With r²SCAN, we obtain for an O atom (bonded to 1 In, 2 Ga and 1 Zn; 2.71 Å from the defect) at an O vacancy holding one H (charge -1; as H on metal; the missing O was bonded to 2 In and 1 Ga; nearest metals In at 1.9 Å, In at 2.5 Å, Ga at 3.1 Å, Ga at 3.7 Å and Ga at 3.8 Å) in am-InGaZnO4 (remark: such values missed their lab check; a learned potential made the glass; it may ionize in a larger cell; metals trap two of the electrons, and in HSE06 such forms are almost never as stable as charge +1) a quadrupole coupling C_Q of ¹⁷O of 3.35 MHz and a field-gradient asymmetry η of 0.72.